Calculations on Ce_W in 2H-WTe2 (#194) (1 out of 8) with mTASK yield a calculated gap between filled and empty levels of 0.047 eV. Calculations on Te substituting for P in CdSiP2 (I-42d) (1 in 16) with SCAN (remark: doubtful: it includes the strain energy of another functional's geometry) yield a substitution energy of 1.71 eV. Calculations on Ta8Ir (I4/mmm) with HSE06 hybrid DFT yield a density of states within about 0.2 eV of the Fermi level of 0.732 states/eV per atom. Calculations on Hf3Zr4CN6 (P1) with TASK yield a density of states within about 0.4 eV of the Fermi level of 0.271 states/eV per atom. With DFT-LDA, we obtain for a (110)-oriented surface of Cr4Al (#87) (t_film = 18.1 Å) a density of states within about 0.2 eV of the Fermi level of 0.667 states/eV per atom. With DFT (PBEsol), we obtain for Cl_O in CaCo3V4O12 (#204) (1 out of 24) a density of states within about 0.4 eV of the Fermi level of 0.728 states/eV per atom, a spin polarisation near the Fermi level of -9.70 %, a net spin moment of the cell of 17.08 μB and a largest spin moment on one atom of 2.264 μB. With r2SCAN meta-GGA, we obtain for S_N (next to 1 Cr, 1 Ti and 4 W) in TiWCr2N2 (#99) (1 out of 8) a substitution energy of 3.88 eV. With r2SCAN+D3(BJ), we obtain for Sb_i⁰ in Bi5SbTe9 (#156) (45 atoms/cell) a largest shift of a host atom of 0.461 Å. Calculations on BiSbTe2O7 (C2) with HSE06 hybrid DFT yield a mean distance from Bi to its 6 nearest neighbours of 2.381 Å and a mean distance from Sb to its 6 nearest neighbours of 2.351 Å. Calculations on a (001)-oriented surface of Y2OS2 (#14) (t_film = 13.4 Å) with HSE06 hybrid DFT yield a calculated smallest direct gap of 3.641 eV. Calculations on V_Au⁰ (site 1 of 2) in Pd12Au3Bi (#123) (32-atom supercell, elemental reference states) with r2SCAN meta-GGA yield a defect formation energy of 1.69 eV. Calculations on Sb_Sn in Pb2SnSe2Te (#156) (1 out of 4) with r2SCAN meta-GGA yield a substitution energy of 1.12 eV. With HSE06 hybrid DFT, we obtain for a (100)-oriented surface of WTiSiGe3 (#5) (t_film = 4.2 Å) a calculated band gap of 0.00 eV. Calculations on a 2D form of CuTeSeCl (#14) (1L) with HSE06+BSE yield a binding energy of the lowest direct exciton of 1.060 eV and an energy of the lowest bright exciton of 1.429 eV. With r2SCAN meta-GGA, we obtain for TaWMo3 (Cm) a lattice constant a of 13.12 Å, a lattice constant b of 4.494 Å, a lattice constant c of 2.767 Å, a density of 13.42 g/cm³, a mean distance to the nearest neighbour of 2.728 Å and a β of the conventional cell of 98.05 °. Calculations on Y3TaO7 (#20) with WC yield a calculated band gap of 3.53 eV.